{"compound": "corundum-type diindium trioxide", "system": "+2.4% (0001) biaxial strain", "method": "PBEsol", "electron band mass [m_e]": 0.11, "experiment": "unstrained In2O3 (Ia-3): electron mass 0.3 m_e (crystalline)"}